First-principles data

V2GaC [P63/mmc], (10-10) top surface, current along [-12-10], single crystal with fully diffuse surfaces
functional: r2SCAN + a Boltzmann size-effect model
remark: not checked against measurements; its bulk resistivity comes from a calculation that missed its lab check
electrical resistivity at T = 295 K for a square cross-section interconnect line with 5 nm width: 33.7 μΩ-cm
electrical resistivity at T = 295 K for a square cross-section interconnect line with 10 nm width: 25.3 μΩ-cm
electrical resistivity at T = 295 K for a square cross-section interconnect line with 20 nm width: 21.1 μΩ-cm

calcium nickel nitride [P42/mmc], (100) top surface, current in that plane and perpendicular to [010], single crystal with fully diffuse surfaces
functional: r2SCAN + a Boltzmann size-effect model
remark: not checked against measurements; its bulk resistivity comes from a calculation that missed its lab check
electrical resistivity at T = 295 K for a square cross-section interconnect line with 5 nm width: 1340 μΩ-cm
electrical resistivity at T = 295 K for a square cross-section interconnect line with 10 nm width: 714 μΩ-cm
electrical resistivity at T = 295 K for a square cross-section interconnect line with 20 nm width: 401 μΩ-cm

CaPt5 [P6/mmm], (0001) top surface, current along [11-20], single crystal with fully diffuse surfaces
functional: r2SCAN + a Boltzmann size-effect model
remark: not checked against measurements; its bulk resistivity comes from a calculation that missed its lab check
electrical resistivity at T = 295 K for a square cross-section interconnect line with 5 nm width: 43.5 μΩ-cm
electrical resistivity at T = 295 K for a square cross-section interconnect line with 10 nm width: 32.0 μΩ-cm
electrical resistivity at T = 295 K for a square cross-section interconnect line with 20 nm width: 26.1 μΩ-cm

Li2PdIn [F-43m], (111) top surface, current along [10-1], single crystal with fully diffuse surfaces
functional: r2SCAN + a Boltzmann size-effect model
remark: not checked against measurements; its bulk resistivity comes from a calculation that missed its lab check
electrical resistivity at T = 295 K for a square cross-section interconnect line with 5 nm width: 26.9 μΩ-cm
electrical resistivity at T = 295 K for a square cross-section interconnect line with 10 nm width: 17.4 μΩ-cm
electrical resistivity at T = 295 K for a square cross-section interconnect line with 20 nm width: 12.6 μΩ-cm

blue gold (AuIn2), averaged over orientations, single crystal with fully diffuse surfaces
functional: PBEsol + a Boltzmann size-effect model
remark: not checked against measurements; its bulk resistivity comes from a calculation that missed its lab check
electrical resistivity at T = 295 K for a square cross-section interconnect line with 5 nm width: 29.8 μΩ-cm
electrical resistivity at T = 295 K for a square cross-section interconnect line with 10 nm width: 18.7 μΩ-cm
electrical resistivity at T = 295 K for a square cross-section interconnect line with 20 nm width: 13.0 μΩ-cm
electrical resistivity at T = 295 K for a square cross-section interconnect line with 50 nm width: 9.60 μΩ-cm

TiRe [Pm-3m], (110) top surface, current along [001], single crystal with fully diffuse surfaces
functional: r2SCAN + a Boltzmann size-effect model
remark: not checked against measurements; its bulk resistivity comes from a calculation that missed its lab check
electrical resistivity at T = 295 K for a square cross-section interconnect line with 5 nm width: 19.3 μΩ-cm
electrical resistivity at T = 295 K for a square cross-section interconnect line with 10 nm width: 12.8 μΩ-cm
electrical resistivity at T = 295 K for a square cross-section interconnect line with 20 nm width: 9.49 μΩ-cm

LiAg2Al [Fm-3m], (111) top surface, current in that plane and perpendicular to [10-1], single crystal with fully diffuse surfaces
functional: r2SCAN + a Boltzmann size-effect model
remark: not checked against measurements; its bulk resistivity comes from a calculation that missed its lab check
electrical resistivity at T = 295 K for a square cross-section interconnect line with 5 nm width: 21.1 μΩ-cm
electrical resistivity at T = 295 K for a square cross-section interconnect line with 10 nm width: 12.9 μΩ-cm
electrical resistivity at T = 295 K for a square cross-section interconnect line with 20 nm width: 8.75 μΩ-cm

beta1-NiZn, averaged over orientations, single crystal with fully diffuse surfaces
functional: r2SCAN + a Boltzmann size-effect model
remark: not checked against measurements; its bulk resistivity comes from a calculation that missed its lab check
electrical resistivity at T = 295 K for a square cross-section interconnect line with 5 nm width: 26.7 μΩ-cm
electrical resistivity at T = 295 K for a square cross-section interconnect line with 10 nm width: 15.4 μΩ-cm
electrical resistivity at T = 295 K for a square cross-section interconnect line with 20 nm width: 9.67 μΩ-cm
electrical resistivity at T = 295 K for a square cross-section interconnect line with 50 nm width: 6.20 μΩ-cm

AuGa2 [Fm-3m], (110) top surface, current along [1-10], single crystal with fully diffuse surfaces
functional: r2SCAN + a Boltzmann size-effect model
remark: not checked against measurements; its bulk resistivity comes from a calculation that missed its lab check
electrical resistivity at T = 295 K for a square cross-section interconnect line with 5 nm width: 33.0 μΩ-cm
electrical resistivity at T = 295 K for a square cross-section interconnect line with 10 nm width: 21.2 μΩ-cm
electrical resistivity at T = 295 K for a square cross-section interconnect line with 20 nm width: 15.4 μΩ-cm

CsCl-type AgZn, (110) top surface, current in that plane and perpendicular to [001], single crystal with fully diffuse surfaces
functional: r2SCAN + a Boltzmann size-effect model
remark: not checked against measurements; its bulk resistivity comes from a calculation that missed its lab check
electrical resistivity at T = 295 K for a square cross-section interconnect line with 5 nm width: 24.0 μΩ-cm
electrical resistivity at T = 295 K for a square cross-section interconnect line with 10 nm width: 14.3 μΩ-cm
electrical resistivity at T = 295 K for a square cross-section interconnect line with 20 nm width: 9.54 μΩ-cm

ScOs2 [P63/mmc], (0001) top surface, current along [11-20], single crystal with fully diffuse surfaces
functional: r2SCAN + a Boltzmann size-effect model
remark: not checked against measurements; its bulk resistivity comes from a calculation that missed its lab check; the mean free path is too short for Boltzmann transport to be reliable
electrical resistivity at T = 295 K for a square cross-section interconnect line with 5 nm width: 136 μΩ-cm
electrical resistivity at T = 295 K for a square cross-section interconnect line with 10 nm width: 120 μΩ-cm
electrical resistivity at T = 295 K for a square cross-section interconnect line with 20 nm width: 112 μΩ-cm

ZrIr [Cmcm], (111) top surface, current in that plane and perpendicular to [10-1], single crystal with fully diffuse surfaces
functional: r2SCAN + a Boltzmann size-effect model
remark: not checked against measurements; its bulk resistivity comes from a calculation that missed its lab check
electrical resistivity at T = 295 K for a square cross-section interconnect line with 5 nm width: 156 μΩ-cm
electrical resistivity at T = 295 K for a square cross-section interconnect line with 10 nm width: 99.2 μΩ-cm
electrical resistivity at T = 295 K for a square cross-section interconnect line with 20 nm width: 70.0 μΩ-cm

4H-metallic silver [P63/mmc], (10-11) top surface, current along [-12-10], single crystal with fully diffuse surfaces
functional: r2SCAN + a Boltzmann size-effect model
remark: not checked against measurements
electrical resistivity at T = 295 K for a square cross-section interconnect line with 5 nm width: 13.5 μΩ-cm
electrical resistivity at T = 295 K for a square cross-section interconnect line with 10 nm width: 8.08 μΩ-cm
electrical resistivity at T = 295 K for a square cross-section interconnect line with 20 nm width: 5.23 μΩ-cm

B20 PdAl, averaged over orientations, single crystal with fully diffuse surfaces
functional: RPBE + a Boltzmann size-effect model
remark: not checked against measurements; its bulk resistivity comes from a calculation that missed its lab check; leaves out conduction by topological surface states
electrical resistivity at T = 295 K for a square cross-section interconnect line with 5 nm width: 49.0 μΩ-cm
electrical resistivity at T = 295 K for a square cross-section interconnect line with 10 nm width: 31.4 μΩ-cm
electrical resistivity at T = 295 K for a square cross-section interconnect line with 20 nm width: 22.4 μΩ-cm
electrical resistivity at T = 295 K for a square cross-section interconnect line with 50 nm width: 17.0 μΩ-cm

Heusler LiAg2In, averaged over orientations, single crystal with fully diffuse surfaces
functional: r2SCAN with spin–orbit coupling + a Boltzmann size-effect model
remark: not checked against measurements; its bulk resistivity comes from a calculation that missed its lab check
electrical resistivity at T = 295 K for a square cross-section interconnect line with 5 nm width: 26.0 μΩ-cm
electrical resistivity at T = 295 K for a square cross-section interconnect line with 10 nm width: 16.6 μΩ-cm
electrical resistivity at T = 295 K for a square cross-section interconnect line with 20 nm width: 11.9 μΩ-cm
electrical resistivity at T = 295 K for a square cross-section interconnect line with 50 nm width: 9.15 μΩ-cm

CaNi2P2 [I4/mmm], averaged over orientations, single crystal with fully diffuse surfaces
functional: RPBE + a Boltzmann size-effect model
remark: not checked against measurements; its bulk resistivity comes from a calculation that missed its lab check
electrical resistivity at T = 295 K for a square cross-section interconnect line with 5 nm width: 42.6 μΩ-cm
electrical resistivity at T = 295 K for a square cross-section interconnect line with 10 nm width: 29.4 μΩ-cm
electrical resistivity at T = 295 K for a square cross-section interconnect line with 20 nm width: 22.6 μΩ-cm
electrical resistivity at T = 295 K for a square cross-section interconnect line with 50 nm width: 18.6 μΩ-cm

Pd5AgP [P4/mmm], averaged over orientations, single crystal with fully diffuse surfaces
functional: PBEsol + a Boltzmann size-effect model
remark: not checked against measurements; its bulk resistivity comes from a calculation that missed its lab check
electrical resistivity at T = 295 K for a square cross-section interconnect line with 5 nm width: 33.5 μΩ-cm
electrical resistivity at T = 295 K for a square cross-section interconnect line with 10 nm width: 21.4 μΩ-cm
electrical resistivity at T = 295 K for a square cross-section interconnect line with 20 nm width: 15.2 μΩ-cm
electrical resistivity at T = 295 K for a square cross-section interconnect line with 50 nm width: 11.5 μΩ-cm

eta2-CuAl, (111) top surface, current along [1-10], single crystal with fully diffuse surfaces
functional: r2SCAN + a Boltzmann size-effect model
remark: not checked against measurements; its bulk resistivity comes from a calculation that missed its lab check
electrical resistivity at T = 295 K for a square cross-section interconnect line with 5 nm width: 34.7 μΩ-cm
electrical resistivity at T = 295 K for a square cross-section interconnect line with 10 nm width: 20.6 μΩ-cm
electrical resistivity at T = 295 K for a square cross-section interconnect line with 20 nm width: 13.1 μΩ-cm

W2CoB2 [Immm], (010) top surface, current in that plane and perpendicular to [100], single crystal with fully diffuse surfaces
functional: r2SCAN + a Boltzmann size-effect model
remark: not checked against measurements; its bulk resistivity comes from a calculation that missed its lab check
electrical resistivity at T = 295 K for a square cross-section interconnect line with 5 nm width: 58.8 μΩ-cm
electrical resistivity at T = 295 K for a square cross-section interconnect line with 10 nm width: 41.0 μΩ-cm
electrical resistivity at T = 295 K for a square cross-section interconnect line with 20 nm width: 32.4 μΩ-cm

antifluorite diiridium phosphide, (001) top surface, current along [110], single crystal with fully diffuse surfaces
functional: r2SCAN + a Boltzmann size-effect model
remark: not checked against measurements; its bulk resistivity comes from a calculation that missed its lab check; the lattice has imaginary phonons at 295 K in one or more functionals
electrical resistivity at T = 295 K for a square cross-section interconnect line with 5 nm width: 23.5 μΩ-cm
electrical resistivity at T = 295 K for a square cross-section interconnect line with 10 nm width: 13.6 μΩ-cm
electrical resistivity at T = 295 K for a square cross-section interconnect line with 20 nm width: 8.55 μΩ-cm

Ta3Be2 [P4/mbm], (001) top surface, current along [100], single crystal with fully diffuse surfaces
functional: r2SCAN + a Boltzmann size-effect model
remark: not checked against measurements; its bulk resistivity comes from a calculation that missed its lab check; the phonons aren't converged
electrical resistivity at T = 295 K for a square cross-section interconnect line with 5 nm width: 65.0 μΩ-cm
electrical resistivity at T = 295 K for a square cross-section interconnect line with 10 nm width: 51.0 μΩ-cm
electrical resistivity at T = 295 K for a square cross-section interconnect line with 20 nm width: 44.3 μΩ-cm

CaCu2Ge2 [I4/mmm], (101) top surface, current in that plane and perpendicular to [010], single crystal with fully diffuse surfaces
functional: r2SCAN + a Boltzmann size-effect model
remark: not checked against measurements; its bulk resistivity comes from a calculation that missed its lab check
electrical resistivity at T = 295 K for a square cross-section interconnect line with 5 nm width: 25.2 μΩ-cm
electrical resistivity at T = 295 K for a square cross-section interconnect line with 10 nm width: 16.5 μΩ-cm
electrical resistivity at T = 295 K for a square cross-section interconnect line with 20 nm width: 12.0 μΩ-cm

ScPd [Pm-3m], (110) top surface, current in that plane and perpendicular to [001], single crystal with fully diffuse surfaces
functional: r2SCAN + a Boltzmann size-effect model
remark: not checked against measurements; its bulk resistivity comes from a calculation that missed its lab check
electrical resistivity at T = 295 K for a square cross-section interconnect line with 5 nm width: 26.6 μΩ-cm
electrical resistivity at T = 295 K for a square cross-section interconnect line with 10 nm width: 18.1 μΩ-cm
electrical resistivity at T = 295 K for a square cross-section interconnect line with 20 nm width: 13.9 μΩ-cm

TiPt8 [I4/mmm], (110) top surface, current in that plane and perpendicular to [001], single crystal with fully diffuse surfaces
functional: r2SCAN + a Boltzmann size-effect model
remark: not checked against measurements; its bulk resistivity comes from a calculation that missed its lab check
electrical resistivity at T = 295 K for a square cross-section interconnect line with 5 nm width: 31.0 μΩ-cm
electrical resistivity at T = 295 K for a square cross-section interconnect line with 10 nm width: 21.9 μΩ-cm
electrical resistivity at T = 295 K for a square cross-section interconnect line with 20 nm width: 17.2 μΩ-cm

CaAg2Ge2 [I4/mmm], (100) top surface, current in that plane and perpendicular to [010], single crystal with fully diffuse surfaces
functional: r2SCAN + a Boltzmann size-effect model
remark: not checked against measurements; its bulk resistivity comes from a calculation that missed its lab check
electrical resistivity at T = 295 K for a square cross-section interconnect line with 5 nm width: 29.8 μΩ-cm
electrical resistivity at T = 295 K for a square cross-section interconnect line with 10 nm width: 19.0 μΩ-cm
electrical resistivity at T = 295 K for a square cross-section interconnect line with 20 nm width: 13.5 μΩ-cm

CaNi2Si [P63/mmc], (11-20) top surface, current in that plane and perpendicular to [1-100], single crystal with fully diffuse surfaces
functional: r2SCAN + a Boltzmann size-effect model
remark: not checked against measurements; its bulk resistivity comes from a calculation that missed its lab check
electrical resistivity at T = 295 K for a square cross-section interconnect line with 5 nm width: 161 μΩ-cm
electrical resistivity at T = 295 K for a square cross-section interconnect line with 10 nm width: 98.2 μΩ-cm
electrical resistivity at T = 295 K for a square cross-section interconnect line with 20 nm width: 67.1 μΩ-cm

body-centered tetragonal indium metal, (101) top surface, current in that plane and perpendicular to [010], single crystal with fully diffuse surfaces
functional: r2SCAN + a Boltzmann size-effect model
remark: not checked against measurements
electrical resistivity at T = 295 K for a square cross-section interconnect line with 5 nm width: 24.2 μΩ-cm
electrical resistivity at T = 295 K for a square cross-section interconnect line with 10 nm width: 16.9 μΩ-cm
electrical resistivity at T = 295 K for a square cross-section interconnect line with 20 nm width: 13.2 μΩ-cm

YNi4B [P6/mmm], (10-10) top surface, current along [-12-10], single crystal with fully diffuse surfaces
functional: r2SCAN + a Boltzmann size-effect model
remark: not checked against measurements; its bulk resistivity comes from a calculation that missed its lab check
electrical resistivity at T = 295 K for a square cross-section interconnect line with 5 nm width: 67.9 μΩ-cm
electrical resistivity at T = 295 K for a square cross-section interconnect line with 10 nm width: 48.6 μΩ-cm
electrical resistivity at T = 295 K for a square cross-section interconnect line with 20 nm width: 38.5 μΩ-cm

alpha-LiBi, (101) top surface, current along [010], single crystal with fully diffuse surfaces
functional: r2SCAN + a Boltzmann size-effect model
remark: not checked against measurements; its bulk resistivity comes from a calculation that missed its lab check
electrical resistivity at T = 295 K for a square cross-section interconnect line with 5 nm width: 16.1 μΩ-cm
electrical resistivity at T = 295 K for a square cross-section interconnect line with 10 nm width: 13.0 μΩ-cm
electrical resistivity at T = 295 K for a square cross-section interconnect line with 20 nm width: 11.4 μΩ-cm

L12 Pt3Ag [Pm-3m], averaged over orientations, single crystal with fully diffuse surfaces
functional: RPBE + a Boltzmann size-effect model
remark: not checked against measurements; its bulk resistivity comes from a calculation that missed its lab check
electrical resistivity at T = 295 K for a square cross-section interconnect line with 5 nm width: 25.5 μΩ-cm
electrical resistivity at T = 295 K for a square cross-section interconnect line with 10 nm width: 17.9 μΩ-cm
electrical resistivity at T = 295 K for a square cross-section interconnect line with 20 nm width: 13.8 μΩ-cm
electrical resistivity at T = 295 K for a square cross-section interconnect line with 50 nm width: 11.4 μΩ-cm

MgNi2Sn [Fm-3m], (001) top surface, current in that plane and perpendicular to [110], single crystal with fully diffuse surfaces
functional: r2SCAN + a Boltzmann size-effect model
remark: not checked against measurements; its bulk resistivity comes from a calculation that missed its lab check
electrical resistivity at T = 295 K for a square cross-section interconnect line with 5 nm width: 27.0 μΩ-cm
electrical resistivity at T = 295 K for a square cross-section interconnect line with 10 nm width: 18.0 μΩ-cm
electrical resistivity at T = 295 K for a square cross-section interconnect line with 20 nm width: 13.3 μΩ-cm

Mg2Cu [Fddd], (110) top surface, current in that plane and perpendicular to [1-10], single crystal with fully diffuse surfaces, with a the shortest axis and c the longest
functional: r2SCAN + a Boltzmann size-effect model
remark: not checked against measurements; its bulk resistivity comes from a calculation that missed its lab check
electrical resistivity at T = 295 K for a square cross-section interconnect line with 5 nm width: 47.7 μΩ-cm
electrical resistivity at T = 295 K for a square cross-section interconnect line with 10 nm width: 27.4 μΩ-cm
electrical resistivity at T = 295 K for a square cross-section interconnect line with 20 nm width: 17.2 μΩ-cm